Simulation summary

## clean GaN(10-10), reaction Ga(CH3)3(g) → Ga(CH3)2* + CH3* (dissociative adsorption; Ga(CH3)2 goes to the N atom and CH3 to the Ga atom) at two bonded surface atoms (bare Ga and bare N), 1.32 nm² cell
r²SCAN+rVV10 results
remark: not checked against measurements
reactant adsorption energy (negative if bound): -1.67 eV
E_rxn (product vs. separated reactants): -2.57 eV

## (010) surface of fluorinated β-Ga2O3, 11.6 F atoms/nm², ligand transfer F* + BCl3 → Cl* + BFCl2, which hands Cl to a top Ga atom (originally bonded to 3 F and 2 O; already with 1 Cl in place of as many F), 1.37 nm² surface cell
HSE06-D3(BJ)//r²SCAN+rVV10 results
remark: not checked against measurements; the surface is metastable, as it has a lower form
reactant adsorption energy before reaction (negative means binding): -1.25 eV

## Cl-covered Si(001)-2×1, strained by −1.5% in its plane, reaction H2(g) + Cl* → H* + HCl(g) (exchange with a surface group; the two bonds swap partners) at a surface Si atom, 2.29 nm² surface cell
ωB97M-V//r²SCAN+rVV10 with a CCSD(T) cluster correction results
remark: not checked against measurements
reactant adsorption energy (negative if bound): -0.04 eV
reaction energy from separated reactants to separated products: 0.69 eV
reaction energy from separated reactants to adsorbed products, before desorption: 0.54 eV
desorption energy of the gaseous product: 0.14 eV

## otherwise H-passivated 4H-SiC(0001) surface with bilayer-high steps, reaction C2H4(g) → C2H4* (addition to dangling bonds; one C atom bonds to each site) at two neighbouring atoms of a step's edge (bare C and bare C), 2.62 nm² surface cell
RPBE//r²SCAN+rVV10 results
remark: not checked against measurements
reactant adsorption energy (negative if bound): 0.14 eV
E_rxn (product vs. separated reactants): -2.29 eV

## Ge(111) surface with H termination, reaction Si2H6(g) + H* → Si2H5* + H2(g) (exchange with a surface group; the molecule's Si atom gives one of its own H atoms to the leaving group, and takes the surface's) at a surface Ge atom, 1.25 nm² surface cell
RPBE//r²SCAN+rVV10 results
remark: not checked against measurements
reactant adsorption energy (negative if bound): 0.17 eV
reaction energy from separated reactants to separated products: -0.03 eV
reaction energy from separated reactants to adsorbed products, before desorption: -0.02 eV
desorption energy of the gaseous product: -0.01 eV

## α-cristobalite SiO2 cut along the (101) plane and hydroxylated to 4.9 Q³ Si–OH groups per nm², etch step (*O)3SiF + PF3(g) → (*O)2SiF2 + *OPF2 (PF3 breaking the Si-O back bond), 1.63 nm² surface cell
HSE06-D3(BJ)//r²SCAN+rVV10 with a CCSD(T) cluster correction results
remark: not checked against measurements
E_ads of the reactant (negative if bound): -0.29 eV
energy of reaction (infinitely separated reactants to product): 0.53 eV

## NH2/NH-terminated β-Si3N4(0001) (6.0 NH2 nm⁻², 6.0 NH nm⁻²), reaction N-H* + SiMe3(NC4H8) → N-SiMe3* + pyrrolidine (first ligand exchange), 1.50 nm² surface cell
ωB97M-V//r²SCAN+rVV10 results
remark: not checked against measurements
reactant adsorption energy (negative if bound): -0.70 eV
reaction energy from separated reactants to separated products: -0.32 eV
reaction energy from separated reactants to adsorbed products, before desorption: -0.76 eV
desorption energy of the gaseous product: 0.44 eV

## otherwise H-covered Si(001) with a (2×1) reconstruction, reaction SiH3Cl(g) → SiH3* + Cl* (dissociative adsorption) at the two atoms of one dimer (bare Ge and bare Ge), 2.36 nm² surface cell
r²SCAN+rVV10 results
remark: not checked against measurements
reactant adsorption energy (negative if bound): -0.42 eV
E_rxn (product vs. separated reactants): -1.72 eV